Calculated properties

* TiF<sub>4</sub>* on Si-terminated TiSi<sub>2</sub>(021) (C49 phase, cell with a < c < b): rev-vdW-DF2 r<sub>max</sub>(Ti–F), adsorbate-internal bonds 1.78 Å
* one K atom on free-standing pristine monolayer 1T-TiS2, where it lands: r²SCAN+rVV10 (remark: this method missed its lab check) perpendicular distance from the mid-plane of the sheet 3.75 Å
* amorphous Al<sub>2</sub>O<sub>3</sub> with 7.2 OH/nm², MoCl5 adsorbed on a full inhibitor layer of iodoethane (bound by EtI + H* → C2H5* + HI; 4.5 per nm²), less one molecule per cell,, surface cell area 1.11 nm²: transition-state theory on rev-vdW-DF2//r²SCAN+rVV10 (remark: not checked against measurements; a better pose may have been missed; one patch of a glass that a learned potential made; the slab has a lower form; with estimated vibrations) Arrhenius E<sub>a</sub> for molecular desorption at 400 °C 0.47 eV, log10 of the molecular desorption rate constant in s⁻¹ at 250 °C 12.0, log10 of the molecular desorption rate constant in s⁻¹ at 400 °C 13.0
* InP, copper substitutional on indium (CuIn), minimum-energy configuration at every charge state: DD-r²SCAN isotropic elastic dipole in charge state -2 with the Fermi level at the VBM (positive for lattice expansion) -7.5 eV
* Au (Fm-3m), Ca on Au's site at the top of the slip by 1/6[11-2] on (111): r2SCAN meta-GGA Bader charge of Ca at the site nearest the fault plane 1.41 e, distance between calcium and its closest atom, for Ca on the site nearest the fault plane 2.927 Å, Bader charge of Ca far from the fault 1.40 e, d<sub>NN</sub>(Ca) far from the fault 2.95 Å, V<sub>rel</sub> (far from the fault) 6.9 Å3
* monoclinic ZrO<sub>2</sub>(-111), hydroxylated (4.5 bridging OH per nm²), reaction Mo(MeCp)(CO)2(NO) → Mo(MeCp)(CO)(NO)* + CO (Mo(MeCp)(CO)2(NO) = dicarbonyl(methylcyclopentadienyl)(nitrosyl)molybdenum), surface cell area 1.33 nm²: r²SCAN+rVV10 length of the Mo-O bond created by the reaction, measured in the product 2.13 Å
* single Ru atom on free-standing monolayer 1H-MoS<sub>2</sub> with a single Mo vacancy, as-landed position, N<sub>sheet</sub> = 80 with PBC: r²SCAN+rVV10 HOMO level, with the atom-side vacuum level as zero -5.50 eV, lowest unoccupied eigenvalue aligned to the electrostatic vacuum potential on the atom's side -5.13 eV
* a-InGaZnO<sub>4</sub> (low density, 4.75 g/cc), O atom (bonded to 2 Ga and 1 Zn; 2.86 Å from the defect) at an O vacancy (charge 0; the missing O was bonded to 2 Ga and 1 Zn; nearest metals Zn at 1.3 Å, Ga at 1.6 Å, Ga at 1.7 Å, Ga at 3.5 Å and In at 3.8 Å): HSE06 on r²SCAN geometries (remark: such values missed their lab check; a learned potential made the glass) NQCC C_Q for ¹⁷O 5.67 MHz
* cyclo[CH2CH2CH2CH2CHCH] adsorbed on Mo(110): rev-vdW-DF2 (remark: this method missed its lab check) adsorption energy, with more negative values meaning stronger binding -1.74 eV, ΔE<sub>form</sub> (ref. CH<sub>4</sub>(g) and H<sub>2</sub>(g)) 3.48 eV
* Sr and Ti co-doped wurtzite GaN (8.33% and 8.33% of cation sites, respectively), zero pressure, single Ga<sub>40</sub>Sr<sub>4</sub>Ti<sub>4</sub>N<sub>48</sub> SQS realization, lowest switching path found with all atoms free to move independently, 48 f.u.: HSE06 on r²SCAN+rVV10 geometries (remark: not checked against measurements; may be too low) activation barrier for ferroelectric switching 81.3 meV per formula unit
* amorphous Si3N4 with 4.3 NH2 and 4.3 NH per nm², reaction [C5H9O2]* + MoCl5 → Cl* + [C5H9O2]MoCl4 at a full inhibitor layer of pivalic acid (bound by tBuCOOH + NH2* → C5H9O2* + NH3; 3.4 per nm²), less one molecule per cell,, 1.16 nm² cell: r²SCAN+rVV10 (remark: one patch of a glass that a learned potential made; the slab has a lower form) Mo–O distance between the reacting atoms in the transition state 2.50 Å, Cl–Si distance between the reacting atoms in the transition state 2.53 Å, Mo–Cl distance between the reacting atoms in the transition state 2.45 Å, O–Si distance between the reacting atoms in the transition state 2.11 Å
* Sc-doped wurtzite AlN with Sc on 41.7% of cation sites, (0001) epitaxial film, -3% biaxial strain, alloy modeled by one Al<sub>28</sub>Sc<sub>20</sub>N<sub>48</sub> SQS: DFT-LDA (remark: the same calculation in r2SCAN+rVV10 missed its lab check) ordinary component of the high-frequency dielectric tensor, E ⊥ c 5.54, extraordinary component of the high-frequency dielectric tensor, E ∥ c 5.79
* gaseous AlH2(acac), 10 Pa in 100 Pa of N2, acac: acetylacetonate: unimolecular rate theory on r²SCAN-D4//PBE0-D3(BJ) (remark: the same calculation in ωB97M-V missed its lab check on main-group rates) log10(k<sub>tot</sub>/s⁻¹) for one-step unimolecular decomposition at 100 °C -13.1, log10(k<sub>tot</sub>/s⁻¹) for one-step unimolecular decomposition at 200 °C -7.6, log10(k<sub>tot</sub>/s⁻¹) for one-step unimolecular decomposition at 300 °C -4.0, log10(k<sub>tot</sub>/s⁻¹) for one-step unimolecular decomposition at 400 °C -1.5, temperature at which the overall one-step unimolecular dissociation rate reaches 0.01 s⁻¹ 375 °C
* α-cristobalite SiO2(101) with 4.9 Si-CH3 per nm², recoil ejection of CH3 from the surface, entire CH<sub>3</sub> fragment knocked perpendicularly away from the surface, initially held by 1 C–Si bond with its C atom 0.70 Å lower than the highest atom, lateral cell area 1.63 nm², 0 K: r²SCAN+rVV10 on r²SCAN geometries (remark: not checked against measurements) rigid separation energy of neutral CH<sub>3</sub> from the surface (no atoms relaxed) 4.60 eV
* Al<sub>3</sub>Lu (Pm-3m, No. 221), exchange of a host Lu atom with a neighboring Lu vacancy, d = 4.16 Å, Δ(x, y, z) = (1, 0, 0) in fractional coordinates: RPBE (remark: not checked against measurements; another atom leaves its site on the way) activation barrier for the jump 3.73 eV
* GaN (P63mc), inversion domain boundary of the type IDB* on (10-10), with 10×10²⁰ free holes per cm³: HSE06 on r²SCAN geometries (remark: not checked against measurements; the cell has little or no gap) planar fault energy 309 mJ/m²
* TiN (Fm-3m, No. 225), isolated [110] nanowire with a diameter of 0.49 nm, made, 6 atoms/cell, cell formula Ti<sub>3</sub>N<sub>3</sub>, 300 K, I ∥ wire axis: r2SCAN meta-GGA (remark: not checked against measurements; magnetic here, unlike the bulk, perhaps spuriously) Sharvin conductance 1.16 G₀, Sharvin conductance per unit cross section G<sub>Sh</sub>/A 0.471 ×10¹⁵ S/m², area-normalized ballistic conductance relative to bulk 0.375, CRTA conductivity divided by the bulk value at identical τ 0.238, relative contribution of the majority spin channel to the total ballistic conductance 56 %
* 2H-MoS<sub>2</sub> (space group P63/mmc) doped with 2.3×10²¹ cm⁻³ phosphorus occupying 6.25% of the sulfur sites, bulk layered material, ordered neutral dopants, lattice constants fixed at pristine r2SCAN+rVV10 values, SOC neglected: HSE06 on r²SCAN+rVV10 geometries (remark: this method missed its lab check) conductivity effective mass along c for the undoped host with rigid bands at the same hole concentration 1.16 m₀, hole optical effective mass perpendicular to c from the rigid bands of the pristine host at equal carrier density 0.786 m₀
* Cu(111) (clean surface), bis(ethylcyclopentadienyl)ruthenium adsorbed on a full inhibitor layer of pivalic acid (bound by tBuCOOH → C5H9O2* + ½ H2; 3.4 per nm²), surface cell area 1.48 nm²: rev-vdW-DF2//r²SCAN+rVV10 (remark: not checked against measurements) energy of molecular adsorption, with negative values meaning bound -0.49 eV
* Si (Fd-3m), Sb on Si's site at the extrinsic stacking fault on (111), charge +1: r²SCAN (VASP) Bader charge of Sb at the site nearest the fault plane -0.4 e, d<sub>min</sub>(Sb–Si) at the site closest to the fault plane 2.554 Å, Sb off-site displacement (site nearest the fault plane) 0.01 Å, Bader charge of Sb far from the fault -0.4 e, minimum Sb–Si distance far from the fault plane 2.560 Å, off-center displacement of Sb far from the fault 0.00 Å
* InGaZnO4 (R3m) with Hf on 11.1% of the In sites (1.4×10²¹ cm⁻³), crystal with Ga and Zn in separate layers, periodic array of neutral dopants, at the undoped r2SCAN lattice, site symmetry m, no spin-orbit coupling: TASK on r²SCAN geometries (remark: not checked against measurements; another form is close in energy, and other methods may prefer it) doped-to-undoped band velocity ratio at the Fermi surface, corrected for supercell band folding 0.97, spectral weight of the unfolded band at the Fermi surface 97 %, Hf-projected weight of the band at E<sub>F</sub> 1.1 %, projection of the pristine host band onto the atom the dopant replaces, at the Fermi surface 2.8 %
* ZnO, fluorine interstitial (F<sub>i</sub>), defect charge -1, conc. 1E20 cm-3, w/o free-carrier scattering, directional avg.: HSE06 (partly with r²SCAN force constants) + T-matrix and Boltzmann transport (remark: the same calculation in r2SCAN missed its lab check on dopants that give free carriers; the defect's scattering is probably a little low) relative reduction in κ<sub>ph</sub> (300 K) 22 %, thermal resistivity increment ΔW (300 K) 5.1 m K/kW
* Si-doped, O-deficient polar orthorhombic Pca2_1 HfO<sub>2</sub> with Si on 3.12% of cation sites and uncompensated vacancies on 1.56% of O sites, unstressed, one Hf<sub>31</sub>SiO<sub>63</sub> SQS, uniform polarization inversion, polar → tetragonal → reversed polar: r²SCAN+rVV10 (remark: not checked against measurements) activation barrier for ferroelectric switching 53.7 meV per formula unit, ΔE between final and initial polarization states, E<sub>final</sub> − E<sub>initial</sub>, with dopants kept on their original sites 13.8 meV per formula unit, P<sub>s</sub> along c (ΔP/2) 50.3 μC cm⁻²
* free-standing (011) slab of monoclinic (P21/c) HfO<sub>2</sub> with 8 cation layers, H<sub>2</sub>O uptake: 1 per 37 Å² per face: r²SCAN+rVV10 (remark: not checked against measurements) E<sub>form</sub> from bulk monoclinic P21/c and free molecular H<sub>2</sub>O at 0 K 269.4 meV per cation
* Si segregant at the N-terminated Rh(111)/WC-type TaN(0001) coincidence interface, Γ = 1/1.00 atoms/nm², 16:13 interface supercell, twisted by 13.9°, TaN lattice strained 1.5% and 1.5%: r2SCAN meta-GGA (remark: this method missed its lab check; an idealized interface, with no sites tried inside the TaN; the host has moments that may be an artifact; the fracture surfaces are metastable) ΔW<sub>sep</sub> per solute atom (Rice-Wang), solute on the TaN fracture surface, negative for embrittlement 0.14 eV, change in work of separation per unit area, solute on the TaN fracture surface 0.02 J m⁻²
* a-In–Ga–Zn–O with cation ratio In:Ga:Zn = 1:3:6, Zn atom (bonded to 5 O; 3.50 Å from the defect) at an O vacancy holding two H (charge 0; as two H on metals; the missing O was bonded to 1 In, 1 Ga and 2 Zn; nearest metals Ga at 1.8 Å, Zn at 1.8 Å, Zn at 2.5 Å, In at 2.9 Å and Zn at 3.5 Å): HSE06 on r²SCAN geometries (remark: such values missed their lab check; a learned potential made the glass; includes a lasting rearrangement of the glass) ⁶⁷Zn C_Q 13.7 MHz
* CrB-type ScSi: r2SCAN meta-GGA (remark: not checked against measurements) open Fermi surface sheets as a percentage of total Fermi surface area 100 %
* bare Ru(0001) slab, C atom (bonded to 3 H and C; one of 2 alike) of intact adsorbed SiMe3(NEt2), surface coverage 0.99 nm⁻²: r²SCAN on r²SCAN+rVV10 geometries (remark: the hole is probably overscreened in this small cell; a charge-transfer final state, so the main line may lie higher) final-state Bader charge of C, including the core-hole charge -1.09 e, ΔN<sub>Bader</sub> of the adsorbate (core-hole state minus ground state, overestimates charge transfer) 0.45
* reaction of water with GeF<sub>3</sub>-OSiH<sub>3</sub> (SiGe oxide cluster model) that breaks the Ge–O bond in aqueous solution, 3 additional explicit water molecules, pure water, associative mechanism: PBE0-D3(BJ)/SMD//B3LYP-D4 (remark: this method missed its lab check; the change with temperature is unreliable) log10 of the Eyring rate constant per bond (s⁻¹) in pure water at 80 °C 6.0, log10 of the Eyring rate constant per bond (s⁻¹) in pure water at 160 °C 7.3
* C2H4 adsorbed on bare cubic TaN(100), distorted, coverage 0.65 per nm², intact: RPBE (remark: the same calculation in r2SCAN+rVV10 missed its lab check; the thin slab distorts; the surface is metastable, as it has a lower form) E<sub>ad</sub> (negative values indicate attraction to the surface) -0.80 eV
* HCOOH(ads) on bare monoclinic-phase WO<sub>3</sub>(001), adsorbed as the whole molecule, 0.92 per square nanometre: r²SCAN+rVV10 shortest O-W bond length between adsorbate and surface 2.22 Å, H-bond distance (shortest), adsorbate O-H donor, H···O acceptor 1.67 Å, largest change in C–O bond distance upon adsorption -0.048 Å, largest change in O–H bond distance upon adsorption 0.029 Å, largest change in C–H bond distance upon adsorption -0.006 Å
* isolated neutral Sc–La diatomic system, head-on impact, CM-frame energies, lowest electronic state obtained: scalar-relativistic Hartree-Fock (remark: not checked against measurements) distance of closest approach at 3 eV 2.182 Å, distance of closest approach at 10 eV 1.808 Å, distance of closest approach at 30 eV 1.488 Å, distance of closest approach at 100 eV 1.152 Å, distance of closest approach at 300 eV 0.875 Å, distance of closest approach at 1000 eV 0.612 Å